DFT results

At the PET-OMat-S (machine-learned potential) level, TaRhNi2 (#123) shows a volume per atom of 13 Å^3/atom.